{"formula": "AlN", "case": "v_Al–Si_Al pair, charge +1, spin 3/2, about C1 symmetry, nucleus: Al with 4 N at 1.87 to 1.89 Å, 1.87 Å from the atom with the most spin", "xc": "r2SCAN on HSE06 geometries", "remark": "the ground state is unsure", "site spin magnetisation (Voronoi-cell integration) [electrons]": -0.001}
{"formula": "amorphous La2O3 with one added Zn atom", "case": "net charge +2, mean of the cells", "xc": "r2SCAN+rVV10 on r2SCAN geometries", "remark": "not checked against measurements; a learned potential made the glass", "ΔE‡ for 10 Å migration from the lowest-energy site [eV]": 2.11}